Calculated properties

- PdPtF6 (#148): r²SCAN saturation magnetization 0.22 T [lab value: saturation moment per atom = 0.212 μB (LiSbF6 type, 4.2 K, magnetization vs 1/H)]
- La3Ni8Zn (R3m): r²SCAN volume-normalized absorption cross section of a small nanosphere in water (400–700 nm) 13 μm²/μm³, volume-normalized absorption cross section of a small nanosphere in water (700–1350 nm) 4.2 μm²/μm³
- CaYAl3O7 (#35): r²SCAN EFG tensor eigenvalue Vzz for Ca -3.67 ×10²¹ V/m², asymmetry parameter of the electric field gradient at Ca 0.38, Ca quadrupolar coupling magnitude 3.62 MHz, position of the highest-frequency peak in the calcium NQR spectrum 0.764 MHz, EFG tensor eigenvalue Vzz for Y -12.1 ×10²¹ V/m², asymmetry parameter of the electric field gradient at Y 0.21
- Au3ZnSb2 (#139): r²SCAN ε′(633 nm) -24, ε″(633 nm) 17
- NaLi3FeH6 (#166): r²SCAN shifted to the HSE06 gap photon energy at which the direct absorption coefficient reaches 1 μm⁻¹ 4.06 eV, calculated onset energy in excess of the band gap Eg 0.37 eV, photon energy at which the direct absorption coefficient reaches 10 μm⁻¹ 5.19 eV, absorption coefficient at 589 nm from direct transitions 0.00 per μm, ideal solar conversion efficiency of a 0.5 micron thick PV cell without phonon-assisted absorption 0.0 %
- KAgScCl5 (#15): r²SCAN+rVV10 EFG tensor eigenvalue Vzz for K -1.88 ×10²¹ V/m², asymmetry parameter of the electric field gradient at K 0.40, K quadrupolar coupling magnitude 2.74 MHz, position of the highest-frequency peak in the potassium NQR spectrum 1.41 MHz, EFG tensor eigenvalue Vzz for Ag 5.65 ×10²¹ V/m², asymmetry parameter of the electric field gradient at Ag 0.62
- LiMnFeF6 (#150): HSE06 calculated direct band gap 3.16 eV
- TlCoVCl6 (#5): r²SCAN+U+rVV10 largest sphere-integrated spin magnetic moment 2.66 μ_B
- Co7Ni (#225): r²SCAN volume per atom 10.8 Å³ per atom
- AgAu4Zn2Al (#166): r²SCAN density of states at the Fermi level 0.24 per eV per atom
- Rh3PtGe4 (#6): r²SCAN volume-normalized absorption cross section of a small nanosphere in water (400–700 nm) 10 μm²/μm³, volume-normalized absorption cross section of a small nanosphere in water (700–1350 nm) 3.9 μm²/μm³
- Tl4Cd3F10 (#139): r²SCAN energy above the convex hull 15 meV/atom, atomization energy per atom 3.40 eV per atom, mass per unit volume 7.36 g cm⁻³, DFT+SOC formation energy -2.152 eV per atom
- CaAg2GeSe4 (#31): r²SCAN+rVV10 n(Ag 4d) per atom summed over filled states 9.8, Ag 4d-band center vs. VBM (occupied states) -3.20 eV, n(Ge 4s) per atom summed over filled states 1.3, Ge 4s-band center vs. VBM (occupied states) -9.75 eV, n(Ge 4p) per atom summed over filled states 2.2, n(Se 4p) per atom summed over filled states 4.8
- HgCo(SeCN)4 (#82): r²SCAN shifted to the HSE06 gap photon energy at which the direct absorption coefficient reaches 1 μm⁻¹ 3.37 eV, calculated onset energy in excess of the band gap Eg 0.24 eV, photon energy at which the direct absorption coefficient reaches 10 μm⁻¹ 3.41 eV, absorption coefficient at 589 nm from direct transitions 0.00 per μm, ideal solar conversion efficiency of a 0.5 micron thick PV cell without phonon-assisted absorption 1.7 %
- La4YC10 (#69): r²SCAN EFG tensor eigenvalue Vzz for Y 8.39 ×10²¹ V/m², asymmetry parameter of the electric field gradient at Y 0.89
- KCuPaSe3 (#63): HSE06 calculated band-gap energy 2.07 eV